Compound	Symmetry	Case	Theory	Remark	Result
3R-silver indium oxide	-	uniaxial [11-20] strain of -3%, laterally clamped	DFT-PBEsol	-	frequency of the lowest Γ-point optical mode (negative values denote imaginary frequencies) 80.91 cm^-1
Si2Br	R-3m, #166	-	rev-vdW-DF2	-	frequency of the lowest Γ-point optical mode (negative values denote imaginary frequencies) 43.94 cm^-1; orientation-averaged phonon thermal conductivity at 300 K 11.59 W m-1 K-1; lattice thermal conductivity perpendicular to the c axis at 300 K 16.86 W m-1 K-1; Tr(κ_L)/3 at 300 K with zero isotopic mass variance 11.99 W m-1 K-1
tin dioxide (SnO2)	Pnma, #62	cell parameters taken from PbO2	DFT-r2SCAN	-	frequency of the lowest Γ-point optical mode (negative values denote imaginary frequencies) -58.20 cm^-1
scandium gold silicide (ScAu2Si2)	I4/mmm, #139	-	DFT-r2SCAN	-	frequency of the lowest Γ-point optical mode (negative values denote imaginary frequencies) 31.27 cm^-1
half-Heusler lithium zinc arsenide	F-43m, #216	-	DFT-PBEsol	-	frequency of the lowest Γ-point optical mode (negative values denote imaginary frequencies) 183.2 cm^-1; orientation-averaged phonon thermal conductivity at 300 K 6.541 W m-1 K-1; Tr(κ_L)/3 at 300 K with zero isotopic mass variance 6.697 W m-1 K-1
CrCo2	P63/mmc	-	SG4	-	frequency of the lowest Γ-point optical mode (negative values denote imaginary frequencies) 87.17 cm^-1
Ir5Ni	P4/mmm	-2% biaxial strain in the (110) plane	DFT-HSE06	-	frequency of the lowest Γ-point optical mode (negative values denote imaginary frequencies) 83.22 cm^-1
Co2GaBiO6	R3	-	SevenNet-0 (machine-learned potential)	not the ground state	frequency of the lowest Γ-point optical mode (negative values denote imaginary frequencies) 98.95 cm^-1